DFT results

With PBEsol, we obtain for tetragonal Cu3LiCl4 (I-42m) an onset of strong absorption (10 per μm) of 3.510 eV, a reflectance at 589 nm of 13.94 %, a refractive index at 589 nm of 2.179, an extinction coefficient at 589 nm of 0.147, a refractive index at 193 nm of 2.089 and an extinction coefficient at 193 nm of 0.846.